Simulation summary

Q: What does DD-RSH-CAM give for MgCd2BeSe4 (space group Pm) (on the lattice of MgCd2BeS4)?
A: The calculated band gap is 3.18 eV.

Q: What does PBEsol give for AuCd2AlS4 (space group I-42m)?
A: The hole mass (harmonic mean over directions) is 0.431 m_e.

Q: What does PBEsol give for ordered Sc0.25Ga0.5Al0.25N (space group P-42m, no. 111) ((100) in-plane biaxial strain of -0.8%)?
A: The volume is 11.8 Å³/atom.

Q: What does r2SCAN give for ordered Mg0.5Hg0.5S0.25Se0.75 (space group P3m1, no. 156) ((10-10) in-plane biaxial strain of -3%)?
A: The volume is 26.3 Å³/atom.